Calculated properties

- InAlP₂(P-4m2):Si_P 1.56%, 3.4×10²⁰ cm⁻³, non-SOC calculation, ordered alloy host at its undoped r2SCAN lattice constants, periodic neutral impurity array: TASK on r2SCAN geometries (remark: not checked against measurements) share of the conduction band edge on Si 0.3 %, spin splitting of the conduction band edge (minority minus majority) 0.007 eV